At the r2SCAN+U shifted to the HSE06 gap level, SrCuCoF6 (C2) shows an optical absorption edge at 1 μm⁻¹ (direct transitions only) of 3.56 eV, a theoretical absorption onset relative to the band gap of 0.03 eV, an optical absorption edge at 10 μm⁻¹ (direct transitions only) of 7.10 eV, a direct optical absorption coefficient α at λ = 589 nm of 0.00 per μm and a theoretical maximum power conversion efficiency of a 0.5 μm thick solar cell from direct absorption of 0.6 %.
According to r2SCAN, ZrS2 (Fd-3m) has a S quadrupolar coupling constant CQ (absolute value) of 1.73 MHz and a max. NQR freq. (S) of 0.864 MHz.
At the r2SCAN+rVV10 level, Y6Si2Te3S (C2/m) shows a D(EF) of 0.33 per eV per atom.
At the r2SCAN level, TiTaNb6 (Amm2) shows a D(EF) of 1.38 per eV per atom.
According to HSE06, C5H7N9 (Pc) has a theoretical minimum direct energy gap of 4.77 eV and a theoretical band gap with SOC of 4.75 eV.
At the r2SCAN level, YZrCu4 (P4/mmm) shows an average Bader charge of Y of 1.51 e, an average Bader charge of Zr of 1.41 e and an average Bader charge of Cu of -0.73 e.
At the r2SCAN level, NaAlSe2 (I4/mcm) shows an effective mass of electrons of 0.22 m_0.
According to r2SCAN, Th2IrAs2 (P63/mmc) has a dNN(Ir–As) of 2.48 Å and a dNN(Th–As) of 3.06 Å.
According to r2SCAN, NaCd2GaF8 (Cmmm) has an occupation n_2p per F atom of 5.7 and a VBM-referenced center of mass of the occupied F 2p partial DOS of -1.75 eV.
At the r2SCAN+U+rVV10 shifted to the HSE06 gap level, Fr2NiCl4 (I4/mmm) shows a real part of the refractive index at 589 nm with the electric field perpendicular to c of 1.82 and a refractive index n in the crystallographic c direction at λ = 589 nm of 1.80.
According to r2SCAN, Ba5PtAg (P2_1/m) has an average Bader charge of Ba of 0.72 e, an average Bader charge of Pt of -1.86 e and an average Bader charge of Ag of -1.72 e.
At the r2SCAN level, Zr4PdC2 (Cmcm) shows a resistivity–mean free path product along the worst axis of 53.7 ×10⁻¹⁶ Ω m².
According to r2SCAN+U, FrFe(SO4)2 (P-3) has a DOS effective mass md* of the conduction band of 12 m_0, a 300 K effective density of conduction-band states NC of 1e+21 cm^-3, an energy distance to the next-lowest conduction band with the same spin orientation of 0.01 eV, an effective mass (holes) of 10 m_0, a hole DOS effective mass of 9.7 m_0 and an effective valence band density of states (300 K) of 7.6e+20 cm^-3.
At the r2SCAN level, Ca2Pt4GaSi3 (P-4m2) shows a compression modulus of 134 GPa.
According to r2SCAN, CsPd2F5 (Imma) has an electron mass parallel to the c-axis of 3.6 m_0, an electron effective mass me* along the a direction of 5.5 m_0 and an electron mass parallel to the b-axis of 6.1 m_0.
At the r2SCAN level, CaY2Ni4Ga2 (C2/m) shows a D(EF) of 0.62 per eV per atom.
According to r2SCAN, HoB12 (Fm-3m) has an occupation n_5d per Ho atom of 1.9, a band center ε_5d − EF of occupied Ho states of -4.70 eV, an occupation n_2p per B atom of 2.3 and a band center ε_2p − EF of occupied B states of -5.15 eV.
According to r2SCAN with spin–orbit coupling, CaSnI4 (P2/m) has a valence-band spin splitting Δv of 0.00 meV, a k-linear spin-splitting coefficient of the valence band of 0.00 eV Å, a spin splitting ΔCB of 0.00 meV and a k-linear conduction-band spin-splitting coefficient of 0.00 eV Å.
According to r2SCAN, Pd12AlBi3 (P4/mmm) has an unscreened Drude plasma energy of 3.13 eV, a lowest bare plasma energy over all polarisations of 2.44 eV, a Q_LSP (−ε′/ε″) at 633 nm of 0.11, an absorptance averaged over the solar spectrum in the opaque limit of 37 %, a T_lum (film thickness 10 nm) of 14 % and a hyperbolic bandwidth of 0.00 eV.
At the r2SCAN level, NdRh2Si2 (I4/mmm) shows a ⟨V_Bader⟩(Nd) of 18.3 Å³, a ⟨V_Bader⟩(Rh) of 18.7 Å³ and a ⟨V_Bader⟩(Si) of 14.5 Å³.
According to r2SCAN, ordered Ga0.4Al0.6 (R-3m) has a Vzz at the Ga nucleus of -2.83 ×10²¹ V/m², a ηQ(Ga) of 0.00, a Ga quadrupolar coupling constant CQ (absolute value) of 11.7 MHz and a max. NQR freq. (Ga) of 5.85 MHz.
According to r2SCAN+rVV10, C4H14N2O6P2Zn2 (P2_1/c) has a single-crystal elastic constant C11 of 36.6 GPa, a single-crystal elastic constant C12 of 19.7 GPa, a single-crystal elastic constant C13 of 17.4 GPa, a single-crystal elastic constant C22 of 45.9 GPa, a single-crystal elastic constant C23 of 11.3 GPa and a single-crystal elastic constant C33 of 41.8 GPa.
According to r2SCAN, Mg2AgZn2 (C2/c) has a cell volume per atom of 17 A^3/atom.
According to r2SCAN+rVV10, C13H11NO3S (P-1) has a theoretical minimum direct energy gap of 2.08 eV.